DFT results

According to r2SCAN, niobium phosphide (0001) (space group P-6m2, hexagonal) (P termination above Nb and, on the other side, Nb termination above P) has a mean surface energy γ of 3.33 J/m² and an average of the principal surface stresses (mean of both faces, tension positive) of 0.9 N/m. At the r2SCAN level, Y<sub>2</sub>Rh<sub>2</sub>CuSi<sub>3</sub> (001) (space group Amm2, orthorhombic) (Cu termination above Si and, on the other side, Y termination above Si, 2 Rh, Si, Y and Si) shows a mean surface energy γ of 1.73 J/m² and an average of the principal surface stresses (mean of both faces, tension positive) of 0.3 N/m. According to r2SCAN, the (110) surface of MgGa2V3O8 (space group C2/m) (ending in V over Ga and, on the other side, ending in Ga over 4 O) has a mean surface energy γ of 1.77 J/m² and an average of the principal surface stresses (mean of both faces, tension positive) of 0.3 N/m. According to r2SCAN, CaCu5-type NdPt<sub>5</sub> (0001) (NdPt<sub>2</sub> termination above 3 Pt and, on the other side, 3 Pt termination above NdPt<sub>2</sub>) has a mean surface energy γ of 1.88 J/m² and an average of the principal surface stresses (mean of both faces, tension positive) of 2.2 N/m. At the r2SCAN level, the (001) surface of TaNi3Pt4 (space group I4/mmm) (ending in Ni over Ni and, on the other side, ending in 2 Pt over TaNi) shows a mean surface energy γ of 2.02 J/m² and an average of the principal surface stresses (mean of both faces, tension positive) of 0.9 N/m. According to r2SCAN, zinc aluminum selenide (001) (space group I-4, tetragonal) (half a plane of Al termination above 2 Se) has a mean surface energy γ of 0.78 J/m², an offset of occupied surface levels above the VB edge of 1.89 eV, a depth of empty surface states below the conduction band minimum of 0.19 eV and an average of the principal surface stresses (mean of both faces, tension positive) of -0.4 N/m. At the r2SCAN+rVV10 level, C<sub>10</sub>H<sub>12</sub>FeN<sub>6</sub>O<sub>2</sub>PdS<sub>4</sub> (110) (space group P-1, triclinic) (H termination above half a plane of H, C, H, HO, S and C and, on the other side, H termination above C, H, HN, C, half a plane of H, C, H, C, HN and C) shows a mean surface energy γ of 0.17 J/m², a cleavage energy of 21.1 meV/Å^2 and an average of the principal surface stresses (mean of both faces, tension positive) of 0.1 N/m. According to r2SCAN, ordered BeSnAs<sub>0.5</sub>P<sub>1.5</sub> (11-1) (space group C2, monoclinic) (As termination above BeSn and, on the other side, P termination above Sn) has a mean surface energy γ of 0.94 J/m², a depth of empty surface states below the conduction band minimum of 0.44 eV and an average of the principal surface stresses (mean of both faces, tension positive) of 0.5 N/m.